We ran r²SCAN on an a-HfO2/a-In3GaZn2O8 heterojunction (interface-2) (remark: one small model of the interface; the same calculation in HSE06 missed its lab check) and found that its valence band discontinuity, Ev of amorphous In3GaZn2O8 minus Ev of amorphous HfO2 is 0.07 eV and its ΔEC = EC(a-HfO2) − EC(a-In3GaZn2O8) is 3.20 eV.
When a C atom (in C2H6NSn; bonded to 3 H and N; one of 2 alike) of the adsorbed product of the step O-H* + (O)2Sn(NMe2)2* → (O)3Sn(NMe2)* + HNMe2 (earlier: Sn(NMe2)4 binds at O-H and loses NMe2 as HNMe2, then the grafted group loses NMe2 as HNMe2 to another O-H) on amorphous SiO2 with 4.1 OH per nm² (coverage 0.69 per nm²) is calculated with r2SCAN+rVV10 (remark: one small patch, and a learned potential made the glass; the surface is metastable, as it has a lower form; the product may have lower forms), the smallest bond length d(C–H) is 1.09 Å, the longest C–H bond is 1.10 Å, the carbon–nitrogen bond length is 1.46 Å and the height relative to the topmost heavy atom of the surface before adsorption is 2.5 Å.
We ran CCSD(T)//ωB97X-D3(BJ) on the gas-phase dissociative ionization e⁻ + Ir(CO)2 → Ir(CO) + CO⁺ + 2 e⁻ (remark: not checked against measurements) and found that its thermodynamic threshold energy at 0 K is 15.92 eV.
We ran ωB97M-V//ωB97X-D3(BJ) on the gas-phase dissociative ionization e⁻ + BCl(OMe) → BCl + OCH3⁺ (rearranged) + 2 e⁻ (remark: not checked against measurements) and found that its thermodynamic threshold energy at 0 K is 11.17 eV.
We ran B2GP-PLYP-D3(BJ)//ωB97X-D3(BJ) on the gas-phase ion-pair formation e⁻ + WOCl4(SMe2) → WCl4(SMe2)⁺ + O⁻ + e⁻ (remark: not checked against measurements) and found that its thermodynamic threshold energy at 0 K is 12.01 eV.
We ran PBEsol (partly with r2SCAN force constants) + T-matrix and Boltzmann transport on an interstitial Al atom (Al_i) in c-BP (N_defect = 1e20 cm^-3, charge state +3, free-carrier scattering omitted) (remark: the same calculation in r2SCAN missed its lab check on dopants that give free carriers; from a small supercell, whose images affect the defect strongly) and found that its kL (T = 300 K, boundary scattering length 20 nm) is 25.1 W m⁻¹ K⁻¹, its kL (T = 300 K, boundary scattering length 100 nm) is 57.1 W m⁻¹ K⁻¹ and its kL (T = 300 K, boundary scattering length 1000 nm) is 123 W m⁻¹ K⁻¹.
When a C atom occupying an O lattice site (C_O) in MgO (magnesium oxide) (charge +3, spin 1/2, about Cs symmetry, nucleus: Mg with 6 O at 1.99 to 2.15 Å and 1 C at 2.40 Å, 2.4 Å from the atom with the most spin) is calculated with r2SCAN on HSE06 geometries (remark: this charge is never the stable one; the isotropic part lacks core polarization), the isotropic HFCC of magnesium-25 is -1.16 MHz and the ²⁵Mg axial hyperfine parameter b (A∥ = a + 2b) is -0.23 MHz.
When Al(CH3)I2(ads) → Al(CH3)I(ads) + I(ads) on Al-terminated Al3Ta(110) is calculated with r2SCAN+rVV10//rev-vdW-DF2 (remark: the same calculation in rev-vdW-DF2 missed its lab check), the Ea from the adsorbed reactant is 0.37 eV and the saddle-point energy with respect to the gaseous reactant is -1.94 eV.
When the reaction SiCl2(g) + CH3* → CH2(SiHCl2)* (insertion in a surface bond) at a surface Si atom on otherwise H-covered 4H-SiC(0001) (a neighbouring Si bears H, 0.98 nm² cell) is calculated with transition-state theory on HSE06-D3(BJ)//r2SCAN+rVV10 (remark: not checked against measurements), the log rate (base 10, s⁻¹ per free site) with the gas at 1 Torr as the initial state, at 1100 °C is -3.9, the log rate (base 10, s⁻¹ per free site) with the gas at 1 Torr as the initial state, at 1350 °C is -2.9, the log rate (base 10, s⁻¹ per free site) with the gas at 1 Torr as the initial state, at 1600 °C is -2.2, the log₁₀ of the first-order rate constant for reaction from the adsorbed state, in s⁻¹, at 1100 °C is 4.6, the log₁₀ of the first-order rate constant for reaction from the adsorbed state, in s⁻¹, at 1350 °C is 5.8 and the log₁₀ of the first-order rate constant for reaction from the adsorbed state, in s⁻¹, at 1600 °C is 6.7.
When the reaction Hf(N(CH3)2)(NH)* → Hf(N(CH3)2)N* + H* on Hf/N-terminated HfN(100) is calculated with rev-vdW-DF2 (remark: this method puts whole depositions too far uphill; the program warned about an electronic state), the energy of reaction with all species adsorbed separately is 0.49 eV.
We ran r²SCAN on missing O atom with 2 F atoms added, near the boundary of amorphous Al2O3 on amorphous InGaZn4O7 (d_int = 0.2 Å (in a-Al2O3, from interface #1)) (remark: one site in one model; a nearby site is lower; a lower state of another sort isn't counted; not checked against measurements) and found that its total binding energy with respect to 2 isolated F atoms (positive = stable), with the charge state held at +1 is 8.63 eV.
When an O atom (bonded to 1 In and 3 Ga at 1.87 to 2.60 Å) in amorphous mixed oxide of indium, gallium and zinc in the atomic proportions 1:2:1 (pristine, quenched model 2) is calculated with HSE06 on r2SCAN geometries (remark: such values missed their lab check; a learned potential made the glass), the oxygen-17 quadrupolar coupling C_Q is 5.21 MHz.